* tetragonal KLiSnN2 (space group #115): PET-OMat-S (machine-learned potential) elastic constant C44 6.10 GPa, Poisson's ratio (Hill average) 0.320
* trigonal HfTi2C3 (space group #164): MACE-MPA-0 (machine-learned potential) elastic constant C44 204.6 GPa, Poisson's ratio (Hill average) 0.200, longitudinal speed of sound in a polycrystal 8.062 km/s, transverse speed of sound in a polycrystal 4.938 km/s, elastic Debye temperature 729.0 K
* rhombohedral ScInN2 (space group #166): MACE-MPA-0+D3(BJ) (machine-learned potential) elastic constant C44 92.21 GPa
* ZrTiVN3 (space group P3m1): MACE-MPA-0 (machine-learned potential) elastic constant C44 135.7 GPa, Poisson's ratio (Hill average) 0.294, longitudinal speed of sound in a polycrystal 7.950 km/s, transverse speed of sound in a polycrystal 4.292 km/s, elastic Debye temperature 659.4 K
* GeSn2N4 (space group R3m): PET-OMat-S (machine-learned potential) elastic constant C44 91.54 GPa, highest zone-centre vibration of the computed cell 754.0 cm⁻¹
* rhombohedral In4GaSb5 (space group #160): PET-OMAD-S (machine-learned potential) elastic constant C44 18.69 GPa
* rhombohedral ZnHfO3 (space group #161): MACE-MPA-0 (machine-learned potential) (remark: doubtful) elastic constant C44 92.19 GPa, Poisson's ratio (Hill average) 0.299, longitudinal speed of sound in a polycrystal 6.134 km/s, transverse speed of sound in a polycrystal 3.287 km/s, elastic Debye temperature 476.5 K
* rhombohedral MgPtO2 (space group #166): MACE-MPA-0 (machine-learned potential) elastic constant C44 47.34 GPa
* tetragonal MgZn2HgTe4 (space group #121): SevenNet-l3i5 (machine-learned potential) elastic constant C44 22.40 GPa, highest zone-centre vibration of the computed cell 245.7 cm⁻¹, energy of mixing from MgZn3Te4 and MgHg3Te4 in the I-42m structure 6.036 meV/atom
* tetragonal Mg4ZnO5 (space group #139): MACE-MPA-0+D3(BJ) (machine-learned potential) elastic constant C44 123.2 GPa
* ScGaAl2O6 (space group R3): DFT (LDA) elastic constant C44 104.3 GPa, Poisson's ratio (Hill average) 0.292, longitudinal speed of sound in a polycrystal 8.931 km/s, transverse speed of sound in a polycrystal 4.840 km/s, elastic Debye temperature 765.0 K
* Ag2FeNi3O8 (space group R-3m): MACE-MPA-0 (machine-learned potential) elastic constant C44 26.68 GPa, highest zone-centre vibration of the computed cell 520.7 cm⁻¹, Poisson's ratio (Hill average) 0.395, longitudinal speed of sound in a polycrystal 5.441 km/s, transverse speed of sound in a polycrystal 2.268 km/s, elastic Debye temperature 338.4 K